Calculated properties

Calculations on a LaPd2Sb2(100) slab in P4/nmm (thickness t = 9.4 Å) with PET-OMAD-S (machine-learned potential) yield a surface energy σ of 0.73 J m-2. With rVV10, we obtain for a sheet of beta-InSe in P63/mmc (3 layers) an ionisation energy of 5.61 eV. Calculations on a NiHgAl4(11-20) slab in R-3m (thickness t = 4.1 Å) with MACE-MPA-0 (machine-learned potential) yield a surface energy σ of 0.95 J m-2. Calculations on LiAlO2 in P4_12_12 with PW91 yield a theoretical lowest direct band-gap energy E_dir of 4.769 eV.